Formula  Space group  Method  Result
rubidium manganese chromium oxide (Rb2MnCrO4)  I-4, tetragonal  PBE  maximum local moment m_max 3.63 Bohr magnetons; μ_0M_s 0.25 T
cesium copper manganese chloride (Cs2CuMnCl6)  I4/mmm, tetragonal  PBE  maximum local moment m_max 3.59 Bohr magnetons; μ_0M_s 0.16 T; lowest energy among non-FM spin configurations, referenced to FM 7 meV per magnetic atom